{"formula": "ScZr₅Rh₆ intermetallic", "sg": "Cmmm, #65", "xc": "r²SCAN", "Sc 3d contribution to N(EF) in states per eV per Sc atom": 0.52, "Zr 4d contribution to N(EF) in states per eV per Zr atom": 0.89, "Rh 4d contribution to N(EF) in states per eV per Rh atom": 0.69}
{"formula": "MgFe₂Pt₉ intermetallic", "sg": "P4/mmm, #123", "xc": "r²SCAN", "g(EF) [per eV per atom]": 0.71}
{"formula": "strontium chromium nickel phosphide SrCrNiP₂", "sg": "I-4m2, #119", "xc": "r²SCAN", "ΔHf [eV per atom]": -0.88}
{"formula": "ordered Sn₀.₇₅Ge₀.₂₅Se", "sg": "P2/c, #13", "xc": "r²SCAN+rVV10", "N(EF) including spin-orbit coupling [per eV per atom]": 0.005}
{"formula": "La₃PTe₂", "sg": "P-3m1, #164", "xc": "r²SCAN+rVV10", "second-order elastic constant C11 [GPa]": 110, "second-order elastic constant C12 [GPa]": 33.9, "second-order elastic constant C13 [GPa]": 52.6, "second-order elastic constant C33 [GPa]": 91.6, "second-order elastic constant C44 [GPa]": 54.4, "second-order elastic constant C14 [GPa]": 24.2}
{"formula": "calcium yttrium platinum germanide Ca₂YPt₄Ge₃", "sg": "P-4m2, #115", "xc": "r²SCAN", "Ca 3d contribution to N(EF) in states per eV per Ca atom": 0.30, "Y 4d contribution to N(EF) in states per eV per Y atom": 0.50, "Pt 5d contribution to N(EF) in states per eV per Pt atom": 0.32, "Ge 4s contribution to N(EF) in states per eV per Ge atom": 0.046, "Ge 4p contribution to N(EF) in states per eV per Ge atom": 0.42}
{"formula": "Rb₂AsHCl₆", "sg": "Cm, #8", "xc": "r²SCAN+rVV10", "electron effective mass [m0]": 1.00}
{"formula": "scandium copper selenide Sc₈CuSe₃", "sg": "Pm, #6", "xc": "r²SCAN", "g(EF) [per eV per atom]": 0.79}
{"formula": "NbFeRh6", "sg": "P4/mmm", "xc": "r²SCAN", "ΔHf [eV per atom]": -0.34}
{"formula": "niobium ruthenium telluride NbRuTe₂", "sg": "P2₁/c, #14", "xc": "r²SCAN+rVV10", "Ru–Ru nearest-neighbor distance [angstrom]": 2.55, "shortest Ru–Te bond length [angstrom]": 2.61, "shortest Ru–Nb bond length [angstrom]": 2.66}
{"formula": "Ni₃(AsO₄)₂ (nickel orthoarsenate)", "sg": "P-1, #2", "xc": "r²SCAN+U shifted to the HSE06 gap", "absorption threshold for vertical transitions at α = 1 μm⁻¹ [eV]": 4.64, "calculated energy difference ΔE (absorption onset minus band gap) [eV]": 0.54, "absorption threshold for vertical transitions at α = 10 μm⁻¹ [eV]": 4.92, "direct absorption coefficient at 589 nm [per μm]": 0.00, "theoretical maximum power conversion efficiency of a 0.5 μm thick solar cell from direct absorption [%]": 0.0}
{"formula": "TlTcH₂Cl₈", "sg": "C2/m, #12", "xc": "r²SCAN+rVV10", "pressure coefficient of the band gap dE_g/dP [meV/GPa]": -52.0, "calculated band-gap deformation potential dE_g/d ln V [eV]": 0.59, "calculated direct band gap deformation potential ∂Eg,dir/∂ln V [eV]": 0.25, "logarithmic derivative of the magnetic moment with respect to volume": 0.17, "modulus of hydrostatic compression [GPa]": 11.4}
{"formula": "barium gallium niobium oxide Ba₃Ga₂NbO₉", "sg": "P-3m1, #164", "xc": "r²SCAN", "bulk modulus B [GPa]": 160}
{"formula": "ZrPt₂Ag intermetallic", "sg": "P4/mmm, #123", "xc": "r²SCAN", "real relative permittivity (n² − k²) at 633 nm": 19, "ε2 at 633 nm": 18}
{"formula": "sodium mercury bromide NaHg₂Br", "sg": "Cmcm, #63", "xc": "HSE06", "calculated band gap with SOC [eV]": 0.00}
{"formula": "zinc manganese chloride ZnMnCl₆", "sg": "P-31m, #162", "xc": "r²SCAN+U+rVV10 shifted to the HSE06 gap", "n⊥c (λ = 589 nm)": 2.36, "real part of the refractive index for E ∥ c at 589 nm": 2.43}